Computed values

Compound	Symmetry	System	Functional	Remark	Result
Kurrol's salt (sodium metaphosphate)	#14	-	DFT-HSE06	-	theoretical lowest direct bandgap 7.33 eV
Na6VO4(O2)2	#11	-	DFT-HSE06	-	volume 14.3 Å^3/atom
La6Zn4O13	Cm	-	r²SCAN+U	-	E_f -2.95 eV atom⁻¹
ScRe4Si2	P42/mnm	-	DFT-PBEsol	-	ρ 13.10 g/cc; ΔE vs. competing phases -16 meV/atom; DOS(E_F) 0.50 per eV per atom
Na2CaRu4P4	I4/mmm	-	DFT-r2SCAN	-	ρ 5.43 g/cc; E_coh per atom 4.74 eV atom⁻¹; DOS(E_F) 0.304 per eV per atom
TcPt3	#221	-	DFT-r2SCAN	-	volume 15.3 Å^3/atom
H2SiCO	#83	-	r²SCAN+rVV10	no self-trapped carrier was found	stabilisation energy of the self-trapped hole relative to the delocalised hole 0.00 eV
CaHf(PO4)2	#12	-	DFT-HSE06	-	volume 13.3 Å^3/atom
Fe3Al2Si3	#2	(010)-oriented surface	RPBE	on (010), next to Al and Fe	dissociation barrier of adsorbed N2 (RPBE) 2.09 eV; dissociative adsorption barrier of gas-phase N2 (RPBE) 1.48 eV; RPBE transition-state energy for N2 dissociation 1.48 eV
Ca2Ir5Ga2	#166	(10-10)-oriented surface	DFT-r2SCAN	-	γ_surf 1.83 J m-2
Li2Pt3P	#212	-	RPBE	−0.27 eV on another face	relative adsorption energy E_ad(H) − E_ad(OH) at the RPBE level 0.10 eV
Rh2WO6	#162	(2-1-12)-oriented surface	DFT-PBEsol	-	γ_surf 1.62 J m-2
Li3TaPd3S4	#215	neutral V_S center, sulfur chemical potential at its upper limit	DFT-r2SCAN	-	energy of formation 2.46 eV
Co3Ir	#13	-	DFT-r2SCAN	-	E_f 0.05 eV atom⁻¹
NiAs-type titanium arsenide	#194	-	r²SCAN+rVV10	-	rigidity modulus 74 GPa; E 187 GPa
Mg2Zn16P6Se9	#22	-	r²SCAN+rVV10	-	ρ 4.84 g/cc; ΔE vs. competing phases 40 meV/atom; E_coh per atom 2.91 eV atom⁻¹